DFT results

SnMg3Se4 (I-42m, #121), (100) surface plane, film 15.4 angstroms in thickness
functional: r2SCAN
average distance from each atom to its closest neighbor: 2.553 angstrom
distance between the top and bottom atomic planes of the slab: 14.96 angstrom
shortest interatomic distance d_min: 2.397 angstrom

RhLaSi (P2_13, #198), (001) surface plane, film 6.3 angstroms in thickness
functional: r2SCAN
average distance from each atom to its closest neighbor: 2.467 angstrom
distance between the top and bottom atomic planes of the slab: 5.216 angstrom
shortest interatomic distance d_min: 2.267 angstrom

HfAuIn (P-6m2), (11-20) surface, 7.0 Å film
functional: r2SCAN
average distance from each atom to its closest neighbor: 2.821 angstrom
distance between the top and bottom atomic planes of the slab: 5.340 angstrom
shortest interatomic distance d_min: 2.684 angstrom

InAgPtSc, thin film exposing the (110) face, thickness ~12 Å, Hg replacing the outermost Ag atoms
functional: PBEsol
average distance from each atom to its closest neighbor: 2.762 angstrom
thickness between the outermost atoms: 10.72 angstrom
nearest-neighbour distance from a substitution site to the rest of the slab: 2.934 angstrom